With DFT-r2SCAN, we obtain for L10 titanium aluminide a product of resistivity and electron mean free path in the ab plane of 8.545 10⁻¹⁶ Ω m² and a ρλ along the c-axis of 10.81 10⁻¹⁶ Ω m².